Simulation summary

At the HSE06 level, a Mg dopant on a Ti site complexed with a missing O atom (Mg_Ti–v_O) in rutile (TiO₂) (charge -1, spin 1/2, about C1 symmetry, nucleus: Ti with 6 O at 1.92 to 2.00 Å, 3.58 Å from the atom with the most spin, mean of 2 alike) (remark: hardly checked against measurements for such a metal; much of the isotropic part may be the PAW potential's error; the orbital term is left out, and may be large) shows an isotropic HFCC of titanium-47 of -2.30 MHz. At the DD-PBE0 on HSE06 geometries level, F on O's site next to Ti on Hf's site in HfZrO4 [Pc] (polar orthorhombic phase, Hf and Zr in alternate (001) planes, charge 0, spin 1/2, on the O site with 2 Hf and 1 Zr at a mean 2.11 Å, about C1 symmetry, nucleus: Ti with 6 O at 2.02 to 2.43 Å and 1 F at 2.15 Å, part of the defect and with the most spin) (remark: transition-metal guests' couplings missed their lab check; much of the isotropic part may be the PAW potential's error; the orbital term is left out, and may be large) shows an isotropic HFCC of titanium-47 of 45.2 MHz. At the HSE06 level, Al on Ti's site next to interstitial H in tetragonal SrTiO3 [I4/mcm] (charge +1, spin 1/2, about C1 symmetry, nucleus: Ti with 6 O at 1.84 to 2.17 Å, 2.17 Å from the atom with the most spin) (remark: some of the distortion may be the host's own) shows an isotropic HFCC of titanium-47 of 0.93 MHz, a dipolar hyperfine constant T for ⁴⁷Ti (A∥ = a_iso + 2T) of -0.32 MHz, a ⁴⁷Ti quadrupolar coupling constant of 18.9 MHz, an asymmetry of the EFG tensor of 0.45, a net unpaired spin inside the atomic Voronoi polyhedron of -0.009 electrons and an integrated d spin density inside the atomic PAW sphere of -0.009 electrons. According to PBEsol on HSE06 geometries, a Ti dopant on a Hf site complexed with an O self-interstitial (Ti_Hf–Oᵢ) in HfO₂ [Pca2₁] (charge -1, spin 1/2, about C1 symmetry, nucleus: Ti with 7 O at 1.86 to 2.44 Å, part of the defect, 2.96 Å from the atom with the most spin) (remark: transition-metal guests' couplings missed their lab check; this charge is never the stable one; the electron may be partly the host's own) has an isotropic HFCC of titanium-47 of 1.58 MHz and a dipolar hyperfine constant T for ⁴⁷Ti (A∥ = a_iso + 2T) of 0.20 MHz. According to r²SCAN on HSE06 geometries, a Ti dopant on a Zr site complexed with a F interstitial (Ti_Zr–Fᵢ) in monoclinic ZrO₂ [P2₁/c] (charge -2, spin 1/2, about C1 symmetry, nucleus: Ti with 7 O at 1.97 to 2.44 Å, part of the defect and with the most spin) (remark: transition-metal guests' couplings missed their lab check; much of the isotropic part may be the PAW potential's error; the orbital term is left out, and may be large; in a test radical the isotropic part was over 25% off the all-electron value) has an isotropic HFCC of titanium-47 of 20.7 MHz. According to PBEsol on HSE06 geometries, a Ti dopant on a Hf site complexed with a missing Si atom (Ti_Hf–v_Si) in zircon-type HfSiO₄ (charge -3, spin 1/2, about Cs symmetry, nucleus: Ti with 6 O at 1.75 to 2.39 Å, part of the defect, 3.73 Å from the atom with the most spin) (remark: transition-metal guests' couplings missed their lab check) has an isotropic HFCC of titanium-47 of 0.03 MHz and a dipolar hyperfine constant T for ⁴⁷Ti (A∥ = a_iso + 2T) of -0.14 MHz. At the r²SCAN on HSE06 geometries level, Ti on Al's site next to Y on Al's site in wurtzite AlN [P63mc] (charge -1, spin 1, about Cs symmetry, nucleus: Ti with 5 N at 2.04 to 2.69 Å, part of the defect and with the most spin) (remark: transition-metal guests' couplings missed their lab check; much of the isotropic part may be the PAW potential's error; the orbital term is left out, and may be large; in a test radical the isotropic part was over 25% off the all-electron value) shows an isotropic HFCC of titanium-47 of 14.7 MHz. At the PBEsol on HSE06 geometries level, a Ti interstitial (Tiᵢ) in Ge (at the measured lattice, charge +2, spin 1, about C3v symmetry, nucleus: Ti with 10 Ge at 2.57 to 2.93 Å, part of the defect and with the most spin) (remark: transition-metal guests' couplings missed their lab check; much of the isotropic part may be the PAW potential's error; the orbital term is left out, and may be large) shows an isotropic HFCC of titanium-47 of 13.0 MHz. According to HSE06, Ti on Si's site next to interstitial O in 4H-SiC [P63mc] (4H polytype, charge +1, spin 1/2, on the quasi-cubic site of Si, about Cs symmetry, nucleus: Ti with 1 O at 1.93 Å and 5 C at 1.97 to 2.83 Å, part of the defect, 2.35 Å from the atom with the most spin) (remark: transition-metal guests' couplings missed their lab check; much of the isotropic part may be the PAW potential's error; the orbital term is left out, and may be large) has an isotropic HFCC of titanium-47 of 12.1 MHz.